Crystal & Symmetry & Functional & Remark & Energy of mixing from V3Pd2 and Hf3Pd2 in the I4/mmm structure [meV/atom] \\
\hline
orthorhombic Hf$_{5}$VPd$_{4}$ & Cmmm & GGA-PBEsol & doubtful: the cell and its end members may not have kept one structure & 19.17 \\